Calculations on H at an interstitial site in low-density amorphous InGaZnO4, ρ = 5.24 g cm⁻³ (168-atom sample no. 4) with r2SCAN + transition-state theory (remark: a learned potential made the glass; the activation energy is too high, to judge by measurements) yield a log10 of the defect diffusion coefficient in cm²/s for charge state +1 at 100 °C of -18.2, a log10 of the defect diffusion coefficient in cm²/s for charge state +1 at 200 °C of -14.9, a log10 of the defect diffusion coefficient in cm²/s for charge state +1 at 300 °C of -12.7 and a log10 of the defect diffusion coefficient in cm²/s for charge state +1 at 400 °C of -11.2.